ordered GeTe0.2Se0.8 (space group C2/m)
functional: r2SCAN
zz component of the Te electric-field-gradient tensor in its principal axis system: -4.72 ×10²¹ V/m²
Te quadrupolar asymmetry parameter ηQ: 0.94

Ca2MnN3 (space group Cmce)
functional: r2SCAN
zz component of the Mn electric-field-gradient tensor in its principal axis system: 0.94 ×10²¹ V/m²
Mn quadrupolar asymmetry parameter ηQ: 0.00
absolute value of eQV_zz/h at the manganese nucleus: 7.53 MHz
position of the highest-frequency peak in the manganese NQR spectrum: 2.26 MHz

SrPd2GaSn (space group P4/nmm)
functional: r2SCAN
zz component of the Sr electric-field-gradient tensor in its principal axis system: -0.56 ×10²¹ V/m²
Sr quadrupolar asymmetry parameter ηQ: 0.00
absolute value of eQV_zz/h at the strontium nucleus: 4.09 MHz
position of the highest-frequency peak in the strontium NQR spectrum: 0.682 MHz
zz component of the Ga electric-field-gradient tensor in its principal axis system: 3.10 ×10²¹ V/m²
Ga quadrupolar asymmetry parameter ηQ: 0.00

Fe3Al (space group I4/mmm)
functional: r2SCAN
zz component of the Al electric-field-gradient tensor in its principal axis system: 0.27 ×10²¹ V/m²
Al quadrupolar asymmetry parameter ηQ: 0.00
absolute value of eQV_zz/h at the aluminum nucleus: 0.974 MHz
position of the highest-frequency peak in the aluminum NQR spectrum: 0.292 MHz